formula, symmetry, system, method, density of states within about 0.4 eV of the Fermi level [states/eV per atom]
Ag3Cu2Al3, R3m, -, DFT-PBEsol, 0.278
ScPd5As, P4/mmm, "Ga incorporated on the As sublattice, substituted fraction x = 1/4", optB88-vdW, 0.215